Simulation summary

compound & symmetry & system & theory & result \\
\hline
Nb1 O15 P5 & P1 & - & r2SCAN, of the electrons alone, at long wavelengths & refractive index n 1.694; optical anisotropy Δn 0.065 \\
Rb2 S4 Zn3 & C222 & temperature: 300 & Boltzmann equation in PET-MAD, on a structure that the potential relaxed and DFT didn't & fractional contribution of the wave-like channel to κph at T = 300 K from the BTE using a machine-learning potential (MLP) 12 %; τ_4ph⁻¹/τ_tot⁻¹ for heat-carrying phonons at T = 300 K (machine-learned potential, Boltzmann equation) 15 %; phonon mean free path at which the normalized cumulative κL reaches 0.5 (BTE with an MLFF, T = 300 K) 10.7 nm \\